formula & system & functional & Si-O bond distance (bond to the leaving group) [angstrom] \\
\hline
the intermediate in the aqueous cleavage of the Si-O bond of Si(OH)3-OPO(OH)2 (a cluster model of phosphosilicate glass) by HO2⁻ (keeping its O-O bond) & 3 further explicit waters, etchant at 1 mol/L, associative path; at this point: adduct & B3LYP-D4/C-PCM & 1.815 \\